DFT-r2SCAN run on Zr3WRu2Si3 (Amm2), (010) surface, 17.7 Å film finished: workfunction = 3.97 eV
DFT-r2SCAN run on orthorhombic PtGe, (100)-oriented surface, 8.6 Å thick film finished: workfunction = 4.91 eV
DFT-PBE run on Ru2Co3Si5 (P4/mmm), (110) surface, 6.1 Å film finished: workfunction = 4.74 eV
DFT-PBEsol run on YHg (Pm-3m), (110)-oriented surface, 10.4 Å thick film finished: workfunction = 3.62 eV
DFT-PBEsol run on Ti4C3N (R-3m), (11-20)-oriented surface, 4.5 Å thick film finished: workfunction = 3.95 eV
optB88-vdW run on bcc In, (110)-oriented surface, 13.5 Å thick film finished: workfunction = 4.02 eV [experiment: In (I4/mmm): work function 4.09 eV (polycrystal, photoelectric effect)]
DFT-PBEsol run on MoGe2 (Pnma), (001) surface, 12.8 Å film finished: workfunction = 4.02 eV
DFT-PBEsol run on TiCrN2 (P4/mmm), (110) surface, 8.3 Å film finished: workfunction = 3.42 eV
r2SCAN+rVV10 run on Al2Cu (P2/m), (001) surface, 6.5 Å film finished: workfunction = 4.38 eV
WC run on B19 WIr (Pmma), (100) surface, 8.9 Å film finished: workfunction = 5.13 eV
DFT-PBEsol run on AuInSn (R-3m), (11-20)-oriented surface, 4.7 Å thick film finished: workfunction = 4.23 eV
DFT (LDA) run on VSnSe4 (P2/m), 2D sheet, 2L finished: workfunction = 5.67 eV